Task: estimate the r2SCAN+rVV10 result for α-PbO2-type TiO2 with 4 In for Ti and 4 Ta for Ti in 8 formula units (lowest arrangement found, stress-free, space group P2/c) (remark: not checked against measurements; the α-PbO2-type cell's phonons weren't tested).
Answer: average In bond length 2.158 Å, ECoN(In) 5.9, average Ta bond length 1.972 Å and ECoN(Ta) 5.6

Q: What does r2SCAN+rVV10 give for w-InN with a 180° domain wall on (21-30) (kinked IDB*, kink spacing 2½ cells, migrating by kink motion, +4% biaxial strain perpendicular to the polar axis) (remark: one structure has almost no gap)?
A: The average bond length of In in the domain interior is 2.195 Å, the In mean bond length (domain wall) is 2.196 Å and the average In bond length at the saddle point of domain-wall motion is 2.205 Å.

Task: estimate the r2SCAN+rVV10 result for TiO2 (α-PbO2 prototype, 8 f.u.) with 4 In-for-Ti and 4 Sb-for-Ti substitutions (space group P2/c, lowest-energy configuration sampled, fully relaxed at zero pressure) (remark: not checked against measurements; the α-PbO2-type cell's phonons weren't tested).
Answer: average In bond length 2.155 Å, ECoN(In) 6, average Sb bond length 1.991 Å and ECoN(Sb) 5.9

Task: estimate the r2SCAN+rVV10 result for α-PbO2-type TiO2 with 2 In for Ti and 2 Ta for Ti in 8 formula units (lowest arrangement found, stress-free, space group P-1) (remark: not checked against measurements; the α-PbO2-type cell's phonons weren't tested).
Answer: average In bond length 2.154 Å, ECoN(In) 5.9, average Ta bond length 1.970 Å, ECoN(Ta) 5.6, average Ti bond length 1.934 Å and ECoN(Ti) 5.3